DFT results

Crystal & Case & Method & Si-Ge Wiberg bond order (bond to the leaving group) & IAO atomic charge at the Si centre [e] & IAO partial charge of the leaving germanium atom [e] & Wiberg index for the partially formed Si-O bond \\
\hline
first transition state in the aqueous oxidation of the Si-Ge bond of SiH(GeH3)2-GeH3 (a cluster model of SiGe) by H2O2 with NH3 & 3 further explicit waters, etchant at 1 mol/L, its parts already together, multistep oxidation; at this point: Si-O forms & ωB97M-V/SMD//B3LYP-D4 & 0.97 & 0.26 & 0.23 & 0.18 \\
second saddle point on the path by which F⁻ cleaves the Si–Ge bond of the SiGe model compound SiF$_{3}$-Ge(GeH$_{3}$)$_{3}$ in water & 3 further explicit waters, etchant at 1 mol/L, associative path; at this point: Si-O forms & ωB97M-V/SMD//B3LYP-D4 & 0.82 & 1.75 & -0.21 & 0.11 \\